Relaxed structures from a DFT study of these cases:
- N on O's site with added H near the interface of amorphous HfO2 on amorphous In3GaZn2O8
- N on O's site near the interface of amorphous HfO2 on amorphous In3GaZn2O8

They can include metastable forms and reference structures, such as a clean host or a free molecule. Learned potentials proposed many of the starting structures, and made any amorphous part.

A periodic cell (Ga10HHf40In30NO159Zn20, charge +4), relaxed in HSE06:
261
Lattice="11 0 0 0 11 0 0 0 26.6804" pbc="T T T"
O 5.235 3.348 0.024
In 1.724 9.243 0.269
O 4.365 5.845 0.357
O 5.072 10.965 0.51
Ga 0.82 4.071 0.738
O 3.485 8.307 0.751
In 9.637 1.814 0.932
O 10.489 5.378 0.911
Zn 5.024 1.78 1.109
O 0.44 7.754 1.112
O 7.046 5.351 1.41
Zn 6.92 7.421 1.435
O 7.43 9.675 1.48
O 8.883 7.368 1.614
In 9.618 9.405 1.781
O 0.586 2.588 1.903
O 1.946 5.061 1.94
O 0.698 10.189 1.906
In 1.873 0.929 1.951
In 4.838 9.517 1.992
Zn 5.766 4.094 2.081
In 3.648 6.55 2.134
Zn 7.211 0.403 2.325
In 8.879 5.247 2.339
O 3.536 2.115 2.448
Ga 0.731 6.432 2.397
O 9.247 0.407 2.453
O 6.412 2.248 2.469
O 9.162 3.199 2.778
O 5.387 7.632 2.775
O 3.099 10.402 2.963
Zn 3.021 3.812 3.218
O 2.094 7.314 3.337
O 4.621 5.012 3.384
O 10.503 5.904 3.65
O 5.744 10.683 3.586
In 1.529 9.227 3.701
Zn 4.203 0.852 3.858
Zn 7.682 2.486 3.889
O 10.275 9.107 3.907
In 10.983 3.368 3.961
O 0.661 1.286 4.298
O 7.93 5.615 4.266
In 9.933 0.141 4.469
In 5.809 6.52 4.59
In 9.242 7.38 4.6
O 1.836 3.961 4.719
O 7.987 0.666 4.862
O 7.29 8.061 4.884
In 6.604 9.882 5.313
O 3.509 1.31 5.557
O 7.039 3.095 5.642
O 9.79 3.633 5.667
O 3.868 6.939 5.696
Ga 8.092 4.628 5.847
O 1.866 9.364 5.783
In 2.606 5.303 6.062
In 1.549 1.054 6.196
O 6.337 5.51 6.348
O 10.625 0.03 6.524
O 10.011 7.767 6.494
Ga 3.356 8.488 6.543
O 4.77 9.705 6.482
In 7.629 1.394 6.798
Zn 5.452 3.608 6.755
Zn 0.253 9.169 6.9
Ga 4.295 0.433 6.97
O 7.454 10.341 7.172
O 3.756 4.23 7.381
O 1.018 5.532 7.358
O 5.626 1.562 7.466
In 10.687 3.956 7.552
O 8.812 5.167 7.566
O 0.818 2.215 7.876
Ga 9.273 6.945 7.9
O 2.765 0.332 7.979
Zn 6.305 6.208 8.085
O 8.875 2.201 8.193
O 2.842 8.115 8.306
In 10.319 0.638 8.536
O 7.67 7.502 8.579
O 6.19 3.948 8.687
Zn 1.49 6.711 8.815
O 0.392 9.725 8.864
In 7.167 9.486 9.014
Zn 2.185 1.963 9.269
O 10.537 7.109 9.318
Zn 5.768 1.899 9.415
In 8.09 3.825 9.383
In 4.217 4.52 9.401
In 2.406 9.888 9.534
O 10.109 4.358 9.745
O 9.012 10.193 9.704
O 5.378 6.336 9.8
O 3.998 2.51 9.918
O 6.461 0.209 10.087
O 2.678 5.765 10.13
Ga 10.299 8.898 10.214
O 10.361 1.338 10.482
In 3.847 7.524 10.636
O 4.157 9.566 10.628
O 2.14 0.569 10.746
Ga 9.804 6.023 10.783
O 7.318 2.565 10.917
O 1.831 8.213 10.967
O 6.615 8.825 10.987
In 8.385 0.709 11.137
O 1.603 3.124 11.097
O 8.065 5.21 11.179
O 9.107 7.704 11.253
In 6.903 6.89 11.377
In 10.604 3.207 11.466
Ga 5.584 10.293 11.538
Zn 0.571 0.408 11.814
H 5.999 1.83 11.787
In 3.354 2.011 11.902
In 2.021 4.966 11.964
O 10.717 9.654 11.963
O 10.879 5.386 12.138
O 3.903 4.092 12.222
O 5.421 1.252 12.332
Zn 7.477 3.717 12.497
O 4.945 6.898 12.493
N 9.343 1.971 12.741
O 7.738 10.586 12.841
In 1.187 8.365 12.9
In 8.954 8.834 13.03
Ga 4.765 5.234 13.31
O 10.437 1.237 13.351
O 2.41 1.01 13.481
O 2.094 6.443 13.496
O 5.161 10.094 13.493
O 8.373 2.324 13.667
O 7.441 7.539 13.666
O 6.347 4.458 13.785
O 0.95 3.822 13.871
O 10.493 7.628 13.926
Zn 5.644 8.233 13.861
Hf 6.504 0.567 14.303
Hf 0.121 5.691 14.297
Zn 3.342 10.486 14.326
O 2.305 8.802 14.611
Hf 1.132 2.03 14.755
O 5.137 1.985 15.059
O 4.166 5.316 15.071
Zn 9.85 0.477 15.21
O 9.391 5.227 15.171
Zn 7.893 6.598 15.3
Hf 3.046 7.022 15.404
O 0.622 10.901 15.411
O 8.087 0.093 15.49
O 4.845 8.04 15.603
O 10.44 2.303 15.805
Hf 5.704 3.91 15.75
O 1.267 6.058 15.952
O 2.434 2.444 16.189
O 5.832 10.841 16.175
O 7.396 2.678 16.293
O 3.137 10.752 16.287
O 6.795 5.427 16.424
Hf 9.173 3.682 16.503
Hf 1.453 9.739 16.771
Hf 4.343 1.249 16.87
O 7.66 7.921 16.907
Hf 5.808 8.934 17.163
O 2.538 7.86 17.294
Hf 7.728 0.851 17.372
O 4.65 3.393 17.355
O 10.796 8.206 17.375
O 0.127 4.215 17.565
O 9.496 10.705 17.678
Hf 1.977 3.332 17.917
Hf 0.848 6.529 17.929
O 8.701 4.758 18.109
O 9.16 2.124 18.234
Hf 9.041 8.781 18.296
O 5.918 1.26 18.358
Hf 7.068 6.03 18.356
O 5.354 7.4 18.409
O 4.52 9.871 18.517
O 7.217 10.002 18.47
O 1.295 10.692 18.499
O 3.321 1.884 18.675
O 2.252 5.145 18.792
O 0.829 2.169 19.077
Hf 10.47 0.579 19.266
O 6.001 4.798 19.331
Hf 10.075 3.717 19.441
Hf 5.223 3.009 19.498
O 8.362 7.21 19.46
Hf 3.719 8.138 19.488
O 10.722 5.885 19.562
O 1.564 7.659 19.705
O 10.057 9.455 19.947
Hf 5.886 10.699 20.037
Hf 2.504 0.683 20.134
O 6.817 2.447 20.515
O 4.509 1.029 20.734
O 9.826 1.969 20.689
O 8.689 4.535 20.665
O 3.654 6.557 20.746
O 2.71 9.705 20.741
Hf 1.569 5.734 20.764
O 5.073 9.021 20.916
O 0.624 0.189 21.008
O 0.492 3.984 21.045
O 4.3 3.698 21.2
Hf 9.311 6.357 21.157
Hf 0.704 9.072 21.208
O 7.359 10.624 21.324
O 2.293 1.928 21.738
O 0.149 6.973 21.886
Hf 7.514 3.495 21.992
Hf 0.294 2.132 22.12
O 8.047 7.616 22.082
Hf 4.428 5.485 22.333
O 6.438 5.21 22.398
O 2.276 5.604 22.626
Hf 3.9 9.13 22.638
Hf 8.226 9.529 22.648
Hf 4.164 2.149 22.696
O 1.969 8.551 22.823
O 10.246 9.396 22.773
O 8.888 5.366 23.049
O 4.213 0.026 23.125
O 6.223 2.353 23.239
O 8.953 2.614 23.236
O 4.827 7.387 23.296
O 0.609 0.677 23.724
O 4.087 4.024 23.716
O 0.458 3.253 23.824
Hf 7.279 6.604 23.8
Hf 1.369 6.879 23.888
O 8.647 10.91 24.214
O 7.305 8.657 24.251
Hf 9.744 4.211 24.538
Hf 7.579 1.68 24.638
O 3.239 1.809 24.59
Hf 10.527 10.244 24.694
O 6.147 0.212 24.933
O 10.941 5.913 24.922
O 3.725 9.19 24.852
O 5.761 5.813 24.996
O 2.831 6.306 25.092
O 0.601 8.504 25.247
Hf 4.136 0.096 25.271
Hf 1.194 1.895 25.271
O 8.03 3.505 25.422
O 8.424 6.24 25.477
Hf 4.52 7.415 25.625
Hf 3.853 4.386 25.677
Hf 7.304 9.909 26.083
O 10.872 0.556 26.192
O 10.59 3.112 26.192
O 9.307 9.149 26.218
O 2.164 3.518 26.277
Zn 6.869 4.776 26.262
Hf 10.036 7.11 26.38
O 2.397 0.294 26.525
O 6.08 8.305 26.548
O 7.979 0.962 26.588

A periodic cell (Ga10HHf40In30NO159Zn20, charge +3, net moment 1 μB), relaxed in HSE06:
261
Lattice="11 0 0 0 11 0 0 0 26.6804" pbc="T T T"
O 5.221 3.336 0.015
O 4.341 5.827 0.343
In 1.701 9.221 0.251
O 5.051 10.951 0.489
Ga 0.808 4.053 0.734
O 3.46 8.287 0.732
In 9.632 1.794 0.926
O 10.475 5.364 0.92
Zn 5.002 1.761 1.089
O 0.419 7.741 1.111
O 7.034 5.34 1.418
Zn 6.904 7.407 1.423
O 7.404 9.654 1.472
O 8.864 7.35 1.622
In 9.589 9.386 1.773
In 1.86 0.909 1.901
O 0.573 2.568 1.906
O 1.929 5.047 1.936
O 0.666 10.179 1.887
Zn 5.732 4.076 2.027
In 4.817 9.495 1.958
In 3.624 6.535 2.116
Zn 7.189 0.399 2.277
In 8.866 5.228 2.347
O 9.224 0.39 2.448
O 3.516 2.094 2.428
O 6.397 2.236 2.447
Ga 0.706 6.414 2.394
O 9.15 3.182 2.804
O 5.363 7.614 2.766
O 3.067 10.38 2.927
Zn 3 3.792 3.196
O 2.074 7.306 3.321
O 4.607 4.986 3.359
O 5.704 10.674 3.55
O 10.487 5.893 3.661
In 1.489 9.216 3.67
Zn 4.151 0.823 3.841
Zn 7.646 2.462 3.881
O 10.236 9.079 3.905
In 10.962 3.337 3.992
O 0.604 1.264 4.332
O 7.924 5.574 4.287
In 9.892 0.106 4.474
In 5.788 6.463 4.565
In 9.215 7.353 4.616
O 1.829 3.934 4.703
O 7.942 0.622 4.842
O 7.249 8.013 4.888
In 6.542 9.841 5.258
O 3.433 1.261 5.535
O 7.041 3.055 5.651
O 9.796 3.61 5.721
O 3.841 6.88 5.678
O 1.797 9.344 5.753
Ga 8.102 4.579 5.866
In 2.595 5.235 6.08
In 1.486 0.979 6.221
O 6.316 5.449 6.336
O 4.704 9.65 6.424
O 9.929 7.739 6.537
Ga 3.285 8.435 6.488
O 10.557 10.983 6.551
In 7.606 1.329 6.78
Zn 5.449 3.555 6.783
Ga 4.24 0.375 6.928
Zn 0.208 9.127 6.923
O 7.379 10.275 7.126
O 5.583 1.502 7.393
O 3.764 4.207 7.416
O 0.989 5.447 7.35
In 10.657 3.9 7.645
O 8.765 5.12 7.615
O 0.769 2.134 7.933
Ga 9.217 6.892 7.946
O 2.73 0.284 7.967
Zn 6.232 6.19 8.019
O 8.829 2.117 8.203
O 2.709 8.064 8.217
In 10.288 0.6 8.595
O 7.599 7.456 8.665
O 6.173 3.815 8.752
Zn 1.46 6.63 8.788
O 0.364 9.693 8.893
In 7.074 9.476 8.973
Zn 2.137 1.905 9.325
Zn 5.711 1.858 9.339
O 10.519 7.043 9.32
In 8.104 3.718 9.436
In 4.191 4.456 9.46
In 2.41 9.813 9.498
O 8.964 10.114 9.636
O 5.319 6.323 9.703
O 10.126 4.229 9.834
O 3.964 2.429 9.913
O 6.408 0.197 10.023
O 2.638 5.731 10.128
Ga 10.238 8.817 10.193
O 4.325 9.421 10.293
O 10.191 1.304 10.599
In 3.818 7.436 10.69
O 2.167 0.458 10.777
Ga 9.825 5.898 10.815
O 7.361 2.456 11.016
O 7.991 5.209 11.036
O 1.941 8.272 11.035
In 8.298 0.574 11.089
O 1.601 3.051 11.09
In 6.922 6.936 11.072
O 6.772 8.936 11.114
O 9.081 7.61 11.247
Ga 5.482 10.245 11.465
Zn 0.567 0.294 11.785
H 6.026 1.731 11.785
In 10.662 3.037 11.783
In 3.354 1.999 11.917
O 10.691 9.555 11.912
In 2.005 4.917 11.996
O 3.955 4.128 12.089
O 10.995 5.528 12.157
O 5.419 1.149 12.303
Zn 7.411 3.776 12.411
O 5.078 6.862 12.414
In 1.186 8.309 12.926
O 7.92 10.732 12.932
In 8.967 8.793 13.009
O 10.857 1.338 13.21
N 9.154 3.562 13.19
Ga 4.774 5.224 13.282
O 5.123 9.949 13.385
O 2.169 6.461 13.524
O 2.682 1.057 13.607
O 1.154 3.856 13.835
O 6.284 4.333 13.752
O 7.556 7.645 13.906
Zn 5.72 8.12 13.874
O 10.523 7.614 13.959
O 9.399 4.392 14.185
Hf 6.366 0.422 14.306
Hf 0.155 5.681 14.364
Zn 3.357 10.405 14.38
Hf 1.197 2.017 14.714
O 2.242 8.805 14.677
Zn 9.809 0.71 14.804
O 5.272 1.97 15.085
O 4.262 5.357 15.051
O 8.072 0.379 15.418
Hf 3.085 7.012 15.437
O 0.511 10.951 15.434
Zn 8.213 6.78 15.48
O 4.857 8.049 15.598
O 10.461 2.428 15.701
Hf 5.837 3.943 15.75
O 1.463 5.887 15.981
O 9.889 5.854 16.012
O 5.737 10.705 16.067
O 2.485 2.443 16.225
O 7.523 2.821 16.309
O 3.089 10.776 16.315
O 6.972 5.463 16.369
Hf 9.289 3.881 16.474
Hf 1.37 9.758 16.728
Hf 4.325 1.276 16.834
O 7.648 7.962 17.004
Hf 5.799 8.925 17.184
O 4.71 3.425 17.319
O 2.497 7.857 17.309
Hf 7.821 0.975 17.352
O 10.786 8.267 17.387
O 0.13 4.167 17.628
O 9.488 10.718 17.682
Hf 0.711 6.474 17.802
Hf 1.998 3.347 17.926
O 9.247 2.124 18.243
O 8.65 4.68 18.214
O 5.948 1.284 18.261
Hf 7.09 6.03 18.344
Hf 9.03 8.829 18.33
O 5.303 7.37 18.382
O 4.508 9.875 18.517
O 7.21 10.051 18.454
O 1.295 10.686 18.502
O 3.37 1.92 18.669
O 2.21 5.183 18.771
O 0.895 2.149 19.118
Hf 10.496 0.576 19.256
O 6 4.819 19.334
Hf 5.25 3.012 19.446
Hf 3.644 8.133 19.416
Hf 10.063 3.697 19.469
O 8.355 7.208 19.475
O 10.688 5.874 19.55
O 1.501 7.681 19.712
O 10.031 9.489 19.983
Hf 5.893 10.688 20.014
Hf 2.515 0.682 20.092
O 6.84 2.432 20.476
O 4.526 1.028 20.705
O 9.841 1.948 20.704
O 8.714 4.516 20.739
Hf 1.542 5.764 20.708
O 3.627 6.579 20.715
O 2.716 9.698 20.724
O 5.079 9.019 20.89
O 0.652 0.186 21.009
O 0.501 3.985 21.05
O 4.328 3.686 21.171
Hf 9.298 6.358 21.158
Hf 0.71 9.072 21.192
O 7.344 10.626 21.333
O 2.315 1.924 21.717
O 0.122 6.972 21.894
Hf 7.479 3.479 21.98
Hf 0.328 2.131 22.092
O 8.023 7.617 22.081
Hf 4.407 5.476 22.276
O 6.422 5.203 22.391
O 2.267 5.608 22.586
Hf 3.907 9.113 22.589
Hf 8.219 9.528 22.642
Hf 4.164 2.139 22.666
O 1.97 8.538 22.808
O 10.236 9.394 22.779
O 4.205 0.012 23.102
O 8.869 5.393 23.087
O 6.209 2.339 23.24
O 8.912 2.622 23.244
O 4.832 7.369 23.278
O 0.613 0.665 23.719
O 4.07 4.023 23.681
O 0.44 3.238 23.817
Hf 7.251 6.603 23.787
Hf 1.351 6.863 23.851
O 7.292 8.659 24.25
O 8.636 10.909 24.22
Hf 9.727 4.197 24.526
Hf 7.565 1.678 24.641
O 3.236 1.805 24.575
Hf 10.519 10.238 24.68
O 3.721 9.174 24.83
O 6.136 0.203 24.924
O 10.926 5.902 24.92
O 5.745 5.795 24.995
O 2.817 6.289 25.066
Hf 4.125 0.08 25.238
O 0.585 8.493 25.235
Hf 1.185 1.89 25.257
O 8.03 3.491 25.45
O 8.388 6.253 25.499
Hf 3.846 4.373 25.645
Hf 4.498 7.399 25.599
Hf 7.288 9.891 26.067
O 10.862 0.556 26.186
O 10.584 3.105 26.193
O 9.295 9.138 26.218
O 2.158 3.507 26.272
Zn 6.881 4.796 26.255
Hf 10.02 7.095 26.371
O 2.383 0.272 26.502
O 6.055 8.292 26.541
O 7.959 0.945 26.598

A periodic cell (Ga10HHf40In30NO159Zn20, charge +2), relaxed in HSE06:
261
Lattice="11 0 0 0 11 0 0 0 26.6804" pbc="T T T"
O 5.22 3.346 0.012
In 1.699 9.226 0.243
O 4.334 5.833 0.335
O 5.042 10.965 0.492
Ga 0.809 4.057 0.736
O 3.456 8.292 0.729
In 9.635 1.799 0.926
O 10.479 5.371 0.926
Zn 4.996 1.775 1.086
O 0.415 7.749 1.112
O 7.037 5.348 1.419
Zn 6.905 7.415 1.419
O 7.404 9.655 1.466
O 8.863 7.352 1.627
In 9.588 9.387 1.773
In 1.862 0.914 1.896
O 0.574 2.572 1.91
O 1.928 5.047 1.944
In 4.821 9.497 1.948
O 0.667 10.185 1.888
Zn 5.734 4.082 2.019
In 3.628 6.539 2.112
Zn 7.192 0.419 2.236
O 9.224 0.393 2.449
O 3.513 2.105 2.424
In 8.866 5.231 2.354
Ga 0.705 6.418 2.391
O 6.398 2.249 2.452
O 9.151 3.187 2.815
O 5.365 7.618 2.766
O 3.071 10.385 2.921
Zn 3.004 3.8 3.205
O 2.077 7.311 3.309
O 4.614 4.989 3.353
O 5.715 10.686 3.531
O 10.489 5.897 3.664
In 1.493 9.219 3.665
Zn 4.16 0.829 3.827
Zn 7.642 2.461 3.898
O 10.235 9.081 3.904
In 10.97 3.347 4
O 0.603 1.274 4.338
O 7.923 5.571 4.3
In 9.896 0.109 4.475
In 5.794 6.455 4.567
In 9.217 7.354 4.625
O 1.846 3.93 4.723
O 7.953 0.638 4.859
O 7.25 8.013 4.887
In 6.552 9.852 5.236
O 3.431 1.261 5.516
O 7.049 3.06 5.679
O 9.804 3.618 5.726
O 3.858 6.854 5.67
O 1.806 9.304 5.741
Ga 8.11 4.582 5.888
In 2.629 5.202 6.125
In 1.494 0.995 6.229
O 6.321 5.447 6.36
O 4.708 9.635 6.388
O 9.924 7.737 6.547
Ga 3.297 8.411 6.476
O 10.582 10.961 6.54
In 7.613 1.333 6.811
Ga 4.236 0.357 6.897
Zn 5.478 3.55 6.857
Zn 0.239 9.099 6.931
O 7.368 10.274 7.11
O 5.571 1.491 7.367
O 1.008 5.419 7.367
O 3.826 4.259 7.496
O 8.761 5.124 7.629
In 10.649 3.883 7.659
O 2.738 0.253 7.942
O 0.794 2.13 7.938
Zn 6.177 6.247 8.002
Ga 9.216 6.891 7.962
O 8.853 2.123 8.218
O 2.742 8.03 8.207
In 10.312 0.566 8.567
O 7.588 7.457 8.68
Zn 1.509 6.591 8.805
O 6.194 3.697 8.885
O 0.422 9.656 8.88
In 7.05 9.489 8.958
Zn 5.639 1.788 9.333
O 10.551 7.021 9.312
Zn 2.1 1.889 9.401
In 8.119 3.714 9.523
In 2.468 9.795 9.491
In 4.211 4.432 9.576
O 8.998 10.031 9.553
O 5.331 6.311 9.705
O 10.146 4.221 9.802
O 3.935 2.399 9.903
O 6.512 0.255 9.989
O 2.635 5.721 10.2
Ga 10.305 8.814 10.193
O 4.416 9.394 10.247
O 10.298 1.155 10.557
In 3.84 7.423 10.741
O 2.248 0.412 10.797
Ga 9.877 5.905 10.799
In 6.957 6.991 11.021
O 1.984 8.291 11.049
In 8.38 0.402 11.071
O 1.631 2.998 11.148
O 8.052 5.276 11.084
O 6.825 8.999 11.119
O 7.8 2.423 11.211
O 9.149 7.628 11.244
Ga 5.487 10.295 11.485
In 10.66 2.971 11.699
Zn 0.664 0.285 11.842
O 10.733 9.552 11.928
In 3.519 1.916 11.956
O 3.989 4.105 12.055
In 2.005 4.85 12.082
O 10.909 5.332 12.186
O 5.402 0.988 12.331
N 8.624 2.87 12.293
O 5.144 6.833 12.394
In 1.211 8.309 12.942
H 8.601 2.143 13.002
Zn 8.044 4.569 13.024
In 8.993 8.758 13.033
O 7.997 10.68 12.96
O 10.852 1.358 13.21
Ga 4.87 5.171 13.231
O 2.152 6.457 13.504
O 5.14 9.82 13.454
O 2.647 1.022 13.612
O 6.349 4.301 13.769
O 1.14 3.866 13.899
O 7.614 7.512 13.879
Zn 5.788 8.04 13.924
O 10.543 7.585 13.963
Hf 6.305 0.425 14.221
Hf 0.103 5.66 14.442
Zn 3.388 10.38 14.381
O 9.261 4.761 14.479
Hf 1.18 2.01 14.717
O 2.251 8.786 14.694
Zn 9.807 0.673 14.839
O 4.278 5.339 14.983
O 5.25 1.984 15.085
O 8.03 0.463 15.372
Hf 3.098 6.982 15.425
O 0.504 10.942 15.44
Zn 8.316 6.736 15.516
O 4.876 7.996 15.628
O 10.408 2.448 15.662
Hf 5.84 3.949 15.751
O 1.527 5.824 15.99
O 5.732 10.719 16.06
O 2.467 2.426 16.233
O 7.515 2.858 16.348
O 10.061 6.025 16.321
O 3.094 10.773 16.313
Hf 9.282 3.937 16.448
O 6.977 5.484 16.379
Hf 1.383 9.749 16.737
Hf 4.321 1.279 16.82
O 7.658 7.992 16.978
Hf 5.803 8.945 17.173
Hf 7.805 0.993 17.322
O 4.689 3.446 17.32
O 2.502 7.86 17.305
O 10.816 8.339 17.412
O 0.113 4.108 17.635
Hf 0.633 6.458 17.736
O 9.476 10.729 17.652
Hf 1.993 3.348 17.927
O 8.625 4.668 18.231
O 5.939 1.297 18.259
O 9.23 2.098 18.275
Hf 7.081 6.039 18.346
Hf 9.029 8.847 18.313
O 5.313 7.392 18.394
O 4.501 9.888 18.519
O 7.207 10.063 18.461
O 1.295 10.691 18.509
O 3.369 1.929 18.672
O 2.181 5.18 18.77
O 0.9 2.142 19.142
Hf 10.479 0.578 19.249
O 5.988 4.832 19.342
Hf 5.241 3.02 19.432
Hf 3.629 8.144 19.392
Hf 10.04 3.688 19.46
O 10.677 5.878 19.54
O 8.355 7.222 19.466
O 1.493 7.712 19.745
O 10.012 9.516 19.984
Hf 5.889 10.699 20.007
Hf 2.504 0.694 20.084
O 6.826 2.441 20.481
O 4.522 1.039 20.707
O 9.828 1.947 20.716
Hf 1.528 5.78 20.675
O 3.626 6.586 20.694
O 2.718 9.714 20.731
O 8.707 4.522 20.75
O 5.079 9.032 20.892
O 0.647 0.196 21.012
O 0.482 3.994 21.053
Hf 9.293 6.365 21.14
O 4.322 3.691 21.165
Hf 0.708 9.085 21.183
O 7.329 10.642 21.347
O 2.314 1.933 21.72
O 0.104 6.98 21.898
Hf 7.468 3.485 21.978
Hf 0.327 2.147 22.076
O 8.016 7.623 22.077
Hf 4.395 5.485 22.251
O 6.412 5.212 22.39
O 2.261 5.619 22.564
Hf 3.902 9.126 22.573
Hf 8.211 9.534 22.638
Hf 4.159 2.146 22.655
O 1.962 8.548 22.808
O 10.226 9.403 22.783
O 4.202 0.021 23.104
O 8.86 5.4 23.095
O 6.202 2.35 23.253
O 8.897 2.628 23.253
O 4.819 7.376 23.275
O 0.612 0.67 23.721
O 4.061 4.036 23.67
O 0.43 3.242 23.818
Hf 7.248 6.606 23.778
Hf 1.343 6.865 23.828
O 7.287 8.662 24.249
O 8.627 10.912 24.231
Hf 9.721 4.202 24.523
Hf 7.558 1.688 24.645
O 3.233 1.817 24.577
Hf 10.517 10.244 24.673
O 3.713 9.184 24.832
O 6.133 0.207 24.929
O 10.923 5.908 24.918
O 5.744 5.804 24.994
O 2.81 6.293 25.055
Hf 4.121 0.089 25.234
O 0.579 8.497 25.234
Hf 1.18 1.898 25.252
O 8.032 3.495 25.466
O 8.383 6.264 25.504
Hf 3.843 4.38 25.632
Hf 4.489 7.405 25.585
Hf 7.29 9.891 26.058
O 10.855 0.565 26.186
O 10.585 3.114 26.197
O 9.294 9.141 26.219
O 2.157 3.516 26.271
Zn 6.884 4.812 26.253
Hf 10.022 7.099 26.366
O 2.378 0.278 26.5
O 6.045 8.302 26.54
O 7.95 0.95 26.612
